## Rh(Ti) Σ11 (113)/[1-10] symmetric tilt grain boundary, fcc Rh host with Ti at the boundary, one solute per 0.84 nm² of boundary area
PBEsol results
remark: the same calculation in r2SCAN missed its lab check
E_seg at the most favorable segregation site, relative to a substitutional site in bulk Rh (negative if bound): -0.06 eV